LaCuIrGe2 (I-4m2, no. 119), substitutional rhodium on the iridium site (RhIr), 1 out of 5 by vdW-DF-C09 (remark: doubtful: it includes the strain energy of another functional's geometry) → substitution energy -0.41 eV
NbIr (Pmma, no. 51), substitutional magnesium on the niobium site (MgNb) (site 2 of 2), 1 out of 12 by DFT-r2SCAN → substitution energy 0.61 eV
Na2Pb2S3 (P-1, no. 2), substitutional tin on the lead site (SnPb), 1 out of 10 by DFT-r2SCAN → substitution energy 0.40 eV
Au7AgIn2Sb2 (I4/mmm, no. 139), substitutional lead on the antimony site (PbSb), 1 out of 4 by SOGGA11 → substitution energy 0.06 eV
A15 Mo3Ge, substitutional zinc on the germanium site (ZnGe), 1 out of 8 by SevenNet-l3i5 (machine-learned potential) → substitution energy 0.59 eV
η2-AlCu, substitutional germanium on the copper site (GeCu) (site 3 of 3), 1 out of 15 by DFT-HSE06 → substitution energy 1.88 eV
delafossite YCuO2 (R-3m, no. 166), substitutional lutetium on the yttrium site (LuY), 1 out of 7 by SCAN (remark: doubtful: it includes the strain energy of another functional's geometry) → substitution energy 0.26 eV
HfNbNiGe2 (C2/m), W substituting for Hf, 1 in 6 by r2SCAN+SOC (remark: doubtful: it includes the strain energy of another functional's geometry) → substitution energy 2.59 eV